First-principles data

formula; space group; case; method; remark; result
CrTiTaO6; P42nm; (110) surface, ending in 3 O over Cr2Ti2Ta2O6; r2SCAN+U; -; "position of filled surface states above the valence band edge 0.65 eV; energy of the lowest unoccupied surface state below the CBM 0.39 eV; isotropic part of the surface stress tensor (positive for tension) 0.8 N/m"
rhombohedral titanium disulfide; R-3m; F-for-S substitution (F(S)); DFT-HSE06; -; "(+1/0) CTL above the VBM 0.66 eV; (+1/0) CTL below the CBM 0.00 eV"
monoclinic Ge3SeS2; P21/m; F-for-S substitution (F(S)), 2e site at (0.95, 0.25, 0.61), most favorable growth conditions for the defect; r2SCAN+rVV10 with HSE06 band edges; -; "formation energy (charge +1, Fermi level at VBM) 0.77 eV; formation energy (charge -1, Fermi level at VBM) 1.60 eV"
MoP2; Cmc21; Mo and P on each other's sites, charge: 0; DFT-r2SCAN; -; defect formation energy E_form of a closely spaced antisite pair 4.74 eV
(01-12) rhombohedral Cu2NiMn3O8 surface; R-3m; outermost layer a half layer of Cu, subsurface 2 O; DFT-r2SCAN; -; electron work function 4.8 eV
(100) orthorhombic Nb2Pd3S8 surface; Pbam; outermost layer S, subsurface Pd, S, S, Nb and S; DFT-r2SCAN; -; "energy of the lowest unoccupied surface state below the CBM 0.12 eV; isotropic part of the surface stress tensor (positive for tension) -0.1 N/m"
beta-Ga2O3; C2/m; Fe on Ga's site next to Zn on Ga's site; DFT-HSE06; shallow levels aren't counted; "highest stable charge state q_max 2 e; minimum stable charge -1 e"
(010) orthorhombic Ti3CuO surface; Cmcm; outermost layer a half layer of O, subsurface Ti; DFT-r2SCAN; -; surface energy 2.0 J m⁻²
hexagonal lanthanum oxide; -; Mg(i) diffusion, charge state +2; DFT-r2SCAN; "The lowest form's or the saddle's largest moves, in the smaller cell and then in HSE06, add up to over 0.8 Å, so HSE06's value is less sure; At the saddle that sets its barrier, HSE06 distorts the whole of the smaller supercell about twice as far as r2SCAN does"; "E_mig within the (0 0 1) plane 0.71 eV; Em (3D, upper bound) 2.11 eV"
(10-2) monoclinic K2Co(CO3)2·4H2O surface; P21/c; outermost layer H, subsurface K; r2SCAN+U+rVV10; -; calculated band gap energy at the crystal face 3.56 eV
(10-10) hexagonal Zr2N2Se surface; P63/mmc; outermost layer a half layer of Se, subsurface ZrN; DFT-r2SCAN; -; isotropic part of the surface stress tensor (positive for tension) 1.6 N/m
(110) orthorhombic La2NiO3F2 surface; Cccm; outermost layer a half layer of Ni, subsurface F; r2SCAN+U; -; surface energy 1.1 J m⁻²